| Formula | Space group | Theory | Result |
|---|---|---|---|
| Ba(SCN)Cl | #11 | r2SCAN | mean vibrational wavenumber of the Ba sublattice 83 1/cm; mean vibrational wavenumber of the C sublattice 750 1/cm; mean vibrational wavenumber of the N sublattice 538 1/cm; mean vibrational wavenumber of the S sublattice 231 1/cm; mean vibrational wavenumber of the Cl sublattice 139 1/cm |
| La2MnO2Se2 | #36 | r2SCAN | mean vibrational wavenumber of the La sublattice 129 1/cm; mean vibrational wavenumber of the Mn sublattice 153 1/cm; mean vibrational wavenumber of the O sublattice 377 1/cm; mean vibrational wavenumber of the Se sublattice 122 1/cm |
| La2InO2 | #139 | r2SCAN | mean vibrational wavenumber of the La sublattice 130 1/cm; mean vibrational wavenumber of the In sublattice 58 1/cm; mean vibrational wavenumber of the O sublattice 353 1/cm |
| D022 VPt3 | I4/mmm | r2SCAN | mean vibrational wavenumber of the V sublattice 198 1/cm; mean vibrational wavenumber of the Pt sublattice 122 1/cm |
| Ba3(VO)2(PO4)4 | P-1 | r2SCAN | mean vibrational wavenumber of the Ba sublattice 88 1/cm; mean vibrational wavenumber of the V sublattice 363 1/cm; mean vibrational wavenumber of the P sublattice 630 1/cm; mean vibrational wavenumber of the O sublattice 491 1/cm |
| Rb2Hg3Se4 | #72 | r2SCAN+rVV10 | mean vibrational wavenumber of the Rb sublattice 63 1/cm; mean vibrational wavenumber of the Hg sublattice 64 1/cm; mean vibrational wavenumber of the Se sublattice 123 1/cm |
| CaMg4S5 | #12 | r2SCAN | mean vibrational wavenumber of the Ca sublattice 209 1/cm; mean vibrational wavenumber of the Mg sublattice 214 1/cm; mean vibrational wavenumber of the S sublattice 227 1/cm |
| EuHfS3 | Pnma | r2SCAN | phonon band centre 178 1/cm; TD derived from the average phonon frequency 341 K; largest phonon band gap 29 1/cm; phonon zero-point energy EZP 33.0 meV/atom; specific heat at constant volume at 298 K 0.271 J/g·K |